First-principles data

When Cu₂Pd₉W (space group #123) is calculated with r²SCAN, the NN Pd–Cu separation is 2.69 Å, the shortest Pd–Pd distance is 2.71 Å and the NN W–Pd separation is 2.71 Å. When Al₄PdZn (space group #141) is calculated with r²SCAN, the NN Pd–Al separation is 2.54 Å and the NN Zn–Al separation is 2.57 Å. We ran r²SCAN+rVV10 on Br₂I₄PaTl₂ (space group #12) and found that its NN Pa–Br separation is 2.77 Å, its NN Pa–I separation is 3.03 Å and its NN Tl–Br separation is 3.39 Å. When GaPSiSr₂ (space group #11) is calculated with r²SCAN+rVV10, the NN Ga–P separation is 2.28 Å, the NN Ga–Si separation is 2.47 Å and the NN Sr–P separation is 2.92 Å.